Calculated properties

trigonal KGeSiH (space group P3m1); G₀W₀@r2SCAN (with r2SCAN's spin-orbit coupling added); computed Eg^dir (G0W0+SOC): 2.47 eV; computed G₀W₀+SOC gap difference Eg(direct) − Eg(fundamental): 0.00 eV
tetragonal In₄BaI₆ (space group I4/mmm); G₀W₀@r2SCAN (with r2SCAN's spin-orbit coupling added); computed Eg^dir (G0W0+SOC): 3.04 eV; computed G₀W₀+SOC gap difference Eg(direct) − Eg(fundamental): 0.28 eV
rhombohedral BiKO₂ (space group R-3m); G₀W₀@r2SCAN (with r2SCAN's spin-orbit coupling added); computed Eg^dir (G0W0+SOC): 2.66 eV; computed G₀W₀+SOC gap difference Eg(direct) − Eg(fundamental): 0.92 eV
tetragonal ordered Cs₀.₅Li₀.₅N₃ (space group I-42d); G₀W₀@r2SCAN (with r2SCAN's spin-orbit coupling added); computed Eg^dir (G0W0+SOC): 8.26 eV; computed G₀W₀+SOC gap difference Eg(direct) − Eg(fundamental): 0.08 eV
cubic Na₃SbSe₄ (space group I-43m); G₀W₀@r2SCAN (with r2SCAN's spin-orbit coupling added); computed Eg^dir (G0W0+SOC): 2.48 eV; computed G₀W₀+SOC gap difference Eg(direct) − Eg(fundamental): 0.00 eV
orthorhombic SbOF (space group P2₁2₁2₁); G₀W₀@r2SCAN (with r2SCAN's spin-orbit coupling added); computed Eg^dir (G0W0+SOC): 5.58 eV; computed G₀W₀+SOC gap difference Eg(direct) − Eg(fundamental): 0.02 eV
trigonal Cs₃Sb₂Cl₉ (space group P-3m1); G₀W₀@r2SCAN (with r2SCAN's spin-orbit coupling added); computed Eg^dir (G0W0+SOC): 3.80 eV; computed G₀W₀+SOC gap difference Eg(direct) − Eg(fundamental): 0.17 eV
rhombohedral TlBO₃ (space group R-3c); G₀W₀@r2SCAN (with r2SCAN's spin-orbit coupling added); computed Eg^dir (G0W0+SOC): 3.08 eV; computed G₀W₀+SOC gap difference Eg(direct) − Eg(fundamental): 0.57 eV
monoclinic TiPbGeO₅ (space group C2/c); G₀W₀@r2SCAN (with r2SCAN's spin-orbit coupling added); computed Eg^dir (G0W0+SOC): 3.68 eV; computed G₀W₀+SOC gap difference Eg(direct) − Eg(fundamental): 0.00 eV
KF3 (space group I4/mcm); G₀W₀@r2SCAN (without spin-orbit coupling, for such light atoms); computed Eg^dir (G0W0+SOC): 6.78 eV; computed G₀W₀+SOC gap difference Eg(direct) − Eg(fundamental): 0.00 eV
tetragonal PtRb₂Cl₂F₄ (space group I4/mmm); G₀W₀@r2SCAN (with r2SCAN's spin-orbit coupling added); computed Eg^dir (G0W0+SOC): 4.78 eV; computed G₀W₀+SOC gap difference Eg(direct) − Eg(fundamental): 0.00 eV
monoclinic Nb₂BiYO₈ (space group C2); G₀W₀@r2SCAN (with r2SCAN's spin-orbit coupling added); computed Eg^dir (G0W0+SOC): 4.35 eV; computed G₀W₀+SOC gap difference Eg(direct) − Eg(fundamental): 0.30 eV